With rev-vdW-DF2, we obtain for *HCN → *CN + *H on t-WSi$_2$(112) (tetragonal phase, Si-terminated) (remark: not checked against measurements; the surface itself rearranges) a surface reaction energy ΔE, each adsorbate in its own cell of 0.09 eV. With transition-state theory with Eckart tunneling on PW6B95-D3(BJ)//ωB97X-D3(BJ), we obtain for the gas-phase reaction Ru(C2H5)Cp(CO)2 + cyclo[OSiH2OSiH2OSiH2OSiH2] → Ru(OSiH2OSiH2OSiH2OSiH2CH2CH3)Cp(CO)2 (second reactant: a molecular model of a siloxane ring of four Si; surface modeled: silica) (remark: not checked against measurements; part of the path wasn't followed, so the barrier may be higher) a common logarithm of the high-pressure limiting rate coefficient in cm³ molecule⁻¹ s⁻¹ at 100 °C of -48.6, a common logarithm of the high-pressure limiting rate coefficient in cm³ molecule⁻¹ s⁻¹ at 200 °C of -41.9, a common logarithm of the high-pressure limiting rate coefficient in cm³ molecule⁻¹ s⁻¹ at 300 °C of -37.4 and a common logarithm of the high-pressure limiting rate coefficient in cm³ molecule⁻¹ s⁻¹ at 400 °C of -34.3. Calculations on a Zn atom (bonded to 4 O at 1.91 to 2.12 Å) in amorphous In-Zn mixed oxide with a molar In-to-Zn ratio of 2:1 (pristine, quenched model 1) with HSE06 on r²SCAN geometries (remark: such values missed their lab check; a learned potential made the glass) yield a ⁶⁷Zn NMR quadrupolar coupling parameter C_Q of 21.6 MHz. Calculations on a neutral Zn atom on Al's site in unpassivated clean AlN(10-10) surface (in-plane supercell area 1.23 nm²) with HSE06-D3(BJ)//r²SCAN+rVV10 (remark: r2SCAN+rVV10 missed its lab check; a carrier lies partly on the slab's underside) yield a total-energy difference E$_{surface}$ layer − E$_{6th}$ layer of -2.03 eV, a subsurface segregation energy from layer 6 to layer 2, negative if favored of -0.23 eV and an E(layer 4) − E(layer 6) of -0.43 eV. With RPBE on rescaled r²SCAN geometries, we obtain for an unsupported (10-10) film with a thickness of 1.9 nm, made of Os [P6$_3$/mmc, no. 194] (16 atomic planes, both surfaces ending in Os 0.79 Å above the adjacent plane as cut) (remark: functionals differ widely on its moments) an electronic density of states at the Fermi energy, N(E$_F$) of 0.848 states/(eV atom). Calculations on the N primary knock-on atom (PKA) in AlN (aluminum nitride) [P6$_3$mc, no. 186] (wurtzite, PKA bonded to 4 Al, 192-atom supercell at 0 K, recoil direction [-0.79 -0.21 1 -0.34], 40° from the direction to a bonded neighbor, impact parameter 1.2 Å with the Al atom 1.5 Å ahead) with r²SCAN molecular dynamics yield a peak kinetic energy of any non-PKA atom (11.9 eV recoil) of 1.9 eV, a peak kinetic energy of any non-PKA atom (14.3 eV recoil) of 2.2 eV, a peak kinetic energy of any non-PKA atom (17.2 eV recoil) of 2.4 eV, a peak kinetic energy of any non-PKA atom (20.6 eV recoil) of 2.7 eV, a peak kinetic energy of any non-PKA atom (24.8 eV recoil) of 3.0 eV and a peak kinetic energy of any non-PKA atom (27.1 eV recoil) of 3.9 eV. Calculations on a free-standing (100) slab of nonpolar orthorhombic (Pbcn) HfO$_2$ with 6 cation layers (orientation given in the axes of a 4.9 × 5.7 × 5.2 Å cell, both faces clean) with one-shot HSE06 on r²SCAN+rVV10 orbitals and geometries (remark: not checked against measurements; the k-mesh can miss a band edge) yield an electron affinity (EA) based on the bulk conduction band edge, averaged over the top and bottom surfaces of 2.28 eV. With r²SCAN + Boltzmann transport with a constant mean free path, we obtain for Mg$_2$Ru$_5$B$_4$ (magnesium ruthenium boride) [Pbam, no. 55] (geometry optimized at the r²SCAN level, axis convention c < a < b) (remark: not checked against measurements) a transverse orbital magnetoresistance Δρ/ρ at Bλ = 100 T nm (averaged over three axes) of 3.0 %, a transverse orbital magnetoresistance Δρ/ρ at Bλ = 1000 T nm (averaged over three axes) of 53 %, a relative resistivity change from orbital motion in a longitudinal magnetic field, averaged over three axes at Bℓ = 100 T nm of 0.92 % and a relative resistivity change from orbital motion in a longitudinal magnetic field, averaged over three axes at Bℓ = 1000 T nm of 15 %. Calculations on B on Si's site next to Ge on Si's site in alpha-quartz SiO2 [P3221] (charge 0, spin 1/2, about C1 symmetry, nucleus: Si with 4 O at 1.61 to 1.62 Å, 4.35 Å from the atom with the most spin) with HSE06 (remark: the isotropic part lacks core polarization) yield an isotropic hyperfine interaction with the ²⁹Si nucleus of 1.27 MHz and an axial component b of the ²⁹Si hyperfine tensor (A∥ = a + 2b) of -0.15 MHz. With B2GP-PLYP-D3(BJ)//ωB97X-D3(BJ), we obtain for the gas-phase dissociative electron attachment e⁻ + BMe2F → BMe2 + F⁻ (remark: not checked against measurements) a 0 K thermochemical threshold energy of 3.90 eV. With B2GP-PLYP-D3(BJ)//ωB97X-D3(BJ), we obtain for gaseous NbCl2 (name: niobium dichloride) (remark: not checked against measurements; a ground state's spin is unsure) an adiabatic electron affinity (EA_a) of 1.31 eV and a vertical photodetachment energy of the anion of 1.34 eV. With B2GP-PLYP-D3(BJ)//ωB97X-D3(BJ), we obtain for gaseous WFCl5 (name: pentachlorofluorotungsten) (remark: not checked against measurements) a vertical ionization potential of 11.24 eV, an adiabatic IP of 10.26 eV, an electron affinity at the fixed neutral geometry of 3.73 eV, an adiabatic electron affinity (EA_a) of 3.97 eV and a vertical photodetachment energy of the anion of 4.08 eV. Calculations on the second transition state for Si-N bond cleavage in the silicon nitride cluster model Si(NH$_2$)$_2$F-NHSiH$_3$ by H$_3$PO$_4$ in water (no further explicit waters, etchant at 1 mol/L, associative path; at this point: H transfer) with ωB97M-V/SMD//B3LYP-D4 yield a Wiberg bond order (WBO) of the silicon–nitrogen bond to the leaving group of 0.61, an IAO-derived charge of the silicon center of 1.81 e and a leaving-nitrogen IAO charge of -1.07 e. Calculations on the reaction Al(hfac)3* + 3 H* (on O) → Al vacancy holding 3 H + Al(hfac)3(g) at a top Al atom (originally bonded to 3 O) on bare alpha-Al$_2$O$_3$(0001) (1.37 nm² slab cell) with ωB97M-V//r²SCAN+rVV10 (remark: not checked against measurements; a state may be metastable; crowded by its periodic images) yield an etch product desorption energy of 4.83 eV. With r2SCAN, we obtain for B bound to the Ti vacancy in Ti$_2$AlC (titanium aluminum carbide) [P6$_3$/mmc, no. 194] (B adjacent to 3 C) (remark: not checked against measurements; the lone vacancy reconstructs, with one Al atom moved from its own site to a site of Ti) a vacancy trapping energy of interstitial boron neglecting zero-point energy (positive when trapping is favorable) of 0.76 eV and an interstitial B–vacancy binding energy including zero-point energy (positive = attractive) of 0.72 eV. Calculations on adsorbed SiF$_2$ on Mo(110) with r²SCAN+rVV10//rev-vdW-DF2 (remark: the same calculation in rev-vdW-DF2 missed its lab check on binding energies) yield a harmonic-oscillator adsorption free energy at 10 Pa, 200 °C of -1.63 eV, a harmonic-oscillator adsorption free energy at 10 Pa, 300 °C of -1.38 eV and a harmonic-oscillator adsorption free energy at 10 Pa, 400 °C of -1.14 eV. Calculations on the reaction O-H* + MoCl5 → O-MoCl4* + HCl at a full inhibitor layer of butanethiol (bound by BuSH + OH* → C4H9S* + H2O; 3.1 per nm²) on amorphous Ta2O5 with 4.7 OH per nm² (1.27 nm² cell) with HSE06-D3(BJ)//r²SCAN+rVV10 (remark: not checked against measurements; one patch of a glass that a learned potential made; other bonds change too; the reference layer relaxed to a lower form; the slab has a lower form) yield a reaction energy from the separated reactants to the adsorbed products of -0.98 eV and a ΔE$_r$ for non-interacting reactants going to non-interacting products of -0.85 eV. Calculations on O2 adsorbed on bare Cu(100) (coverage 0.99 per nm², intact) with RPBE yield a d$_{min}$(O_ads-Cu_surf) of 1.99 angstrom. Calculations on the gas-phase dissociative ionization e⁻ + SiMe3(OAc) → SiMe2(OAc)⁺ + CH3 + 2 e⁻ with r²SCAN-D4//ωB97X-D3(BJ) (remark: not checked against measurements) yield a 0 K thermochemical threshold energy of 8.96 eV. Calculations on the Au vacancy on Al-terminated P21/m AuAl(001) (ideal cut, lowest-energy termination, cell with β = 92°) with PBEsol + transition-state theory with r²SCAN vibrations (remark: the same calculation in r2SCAN missed its lab check on pure metals' adatoms; its lowest form is Au vacancy plus Al on Au's site plus Au on Al's site; a lower path may exist; may depend on the cell's size; may not be converged with the cell's size; this ideal face wouldn't be stable in equilibrium) yield a base-10 logarithm of the defect diffusion coefficient (cm²/s) across [010] at 300 °C of -12.2. With r2SCAN, we obtain for TiSi2 [Fddd] (C54 structure, axes b < a < c, in tension along [010], other stresses relaxed) a true stress at 15% tensile strain of 27.4 GPa, a true stress at 17.5% tensile strain of 28.4 GPa, a true stress at 20% tensile strain of 28.5 GPa and a true stress at 22.5% tensile strain of 27.6 GPa. With HSE06, we obtain for N_O in amorphous Ga-Zn oxide (Ga:Zn = 1:2) (O site with Ga–O = 1.92 Å and Zn–O = 1.96, 1.99, 2.09 Å before defect formation, E$_F$ = E$_{CBM}$, chemical potentials from ½N$_2$ and ½O$_2$) (remark: a learned potential made the glass; not checked against measurements, and a related check on crystals missed; a single hole may be bound too weakly; one site in one model) an energy required to form the defect in charge state 0 of 4.64 eV. With r²SCAN+rVV10, we obtain for a shorted capacitor of tetragonal (P4mm) PbZr0.5Ti0.5O3 (001) between SrO-ended SrNbO3(001) electrodes (17 cation planes thick, ending in (Zr,Ti)O2, ordered alloy, cubic perovskite SrNbO3 strained to fit the film, abrupt single-domain model, planes counted from the interface that the polarization points away from) (remark: not checked against measurements) an average Bader charge of the cations in cation plane 13 of 2.44 e, an average Bader charge of the cations in cation plane 14 of 1.38 e, an average Bader charge of the cations in cation plane 15 of 2.41 e, an average Bader charge of the cations in cation plane 16 of 1.34 e and an average Bader charge of the cations in cation plane 17 of 2.36 e. Calculations on a C atom (in C2H5; bonded to 2 H and C, and to 2 Ru of the surface) of reacted EtI (split into C2H5 (on Ru) and I (on Ru)) on adsorbate-free Ru(0001) (coverage = 0.99/nm2) with PBEsol ΔSCF on r²SCAN+rVV10 geometries (remark: not checked against measurements; other products may be lower) yield a core-level C 1s binding-energy shift (relative to C bonded to 2 H, C and I in gaseous EtI, after adding the adsorbate-free surface's work function) of -2.38 eV. Calculations on gaseous ZrBr3 (10 Pa diluted in 100 Pa N$_2$) with unimolecular rate theory on PBE0-D3(BJ) (remark: the same calculation in ωB97M-V missed its lab check on main-group rates; a ground state's spin is unsure) yield a log10 of the upper limit to the total single-step unimolecular decomposition rate in s⁻¹ at 100 °C of -46.4, a log10 of the upper limit to the total single-step unimolecular decomposition rate in s⁻¹ at 200 °C of -33.9, a log10 of the upper limit to the total single-step unimolecular decomposition rate in s⁻¹ at 300 °C of -25.8 and a log10 of the upper limit to the total single-step unimolecular decomposition rate in s⁻¹ at 400 °C of -20.2. Calculations on a Zn vacancy defect complexed with a H interstitial defect ($\mathrm{Vac_{Zn}}$–$\mathrm{H_{i}}$) in InGaZnO$_4$ (indium gallium zinc oxide) [P2/m, no. 10] (cation-ordered structure, total magnetic moment 1 μB for q = 0 and 0 μB for q = -1) with HISS (remark: one charge is never the lowest (negative U); such values missed their lab check) yield a vertical photoluminescence energy for electron capture at charge 0 of 1.05 eV and a vertical photoionization energy for hole emission from charge state 0 of 2.99 eV. Calculations on an O atom (bonded to 1 In and 2 Ga; 3.97 Å from the defect) at an O vacancy (charge +2; the missing O was bonded to 2 In and 2 Zn; nearest metals In at 2.0 Å, In at 2.2 Å, Zn at 2.7 Å, Zn at 3.2 Å and Zn at 3.7 Å) in amorphous indium gallium zinc oxide with an atomic ratio of In:Ga:Zn = 1:3:2 with HSE06 on r²SCAN geometries (remark: such values missed their lab check; a learned potential made the glass) yield a C_Q(¹⁷O) of 2.26 MHz. Calculations on the etch step (*N)SiF3 + MeOH(g) → *NH + SiF3(OCH3)(g) (MeOH breaking the last Si-N back bond; once the site has reacted with 2 HF; the site also has a dative bond) on β-Si$_3$N$_4$(0001) with 6.0 × 10¹⁴ NH$_2$/cm² and 6.0 × 10¹⁴ NH/cm² (A$_{cell}$ = 1.50 nm²) with RPBE//r²SCAN+rVV10 (remark: r2SCAN+rVV10 missed its lab check on barriers; the reference surface relaxed to a lower form) yield an E(TS) − E(adsorbed reactants) of 1.23 eV, a transition-state energy relative to the separated reactants of 1.11 eV and a backward activation energy E$_a$,b (adsorbed products as reference) of 1.71 eV. With scalar-relativistic r²SCAN, we obtain for an isolated neutral Sr–Au atom pair (most stable electronic state found within the spin-unrestricted approach) a ⟨S²⟩ at 1.4 Å of 0.76, a ⟨S²⟩ at 1.5 Å of 0.76, a ⟨S²⟩ at 1.6 Å of 0.75, a ⟨S²⟩ at 1.8 Å of 0.75, a ⟨S²⟩ at 2 Å of 0.75 and a ⟨S²⟩ at 2.2 Å of 0.75. Calculations on a F atom occupying an O lattice site ($\mathrm{F_{O}}$) in Si$_2$N$_2$O [Cmc2$_1$, no. 36] (charge -1, C1 symmetry, atom: the defect's F, with 1 Si as neighbours) with RPBE at r²SCAN's lattice yield a largest wavenumber from the one-atom partial Hessian (rest of the lattice frozen) of 439 cm^-1. With PBEsol on r²SCAN+rVV10 geometries, we obtain for a shorted metal-ferroelectric-metal structure of Pca2_1 Hf$_{0.5}$Zr$_{0.5}$O$_2$(001) with Zr-terminated ZrN(111) as top and bottom electrodes (cation-ordered monodomain film of 8 cation layers, rocksalt ZrN electrodes strained to the film lattice, sharp interfaces, P relative to cubic fluorite) (remark: not checked against measurements; the electrode is strained by up to 6.7%; a band edge is near the Fermi level in r2SCAN+rVV10, so carriers may spill into the film) a normal component of the electric field within the film (negative if directed against the polarisation) of -3.1 MV/cm. Calculations on the gas-phase dissociative ionization e⁻ + SiCl2(OH) → SiCl(OH) + Cl⁺ + 2 e⁻ with CCSD(T)//ωB97X-D3(BJ) (remark: not checked against measurements) yield a 0 K thermochemical threshold energy of 15.55 eV.